Ti3Nb3C2As2 (space group Cm) by r2SCAN meta-GGA → calculated band gap E_g 0.00 eV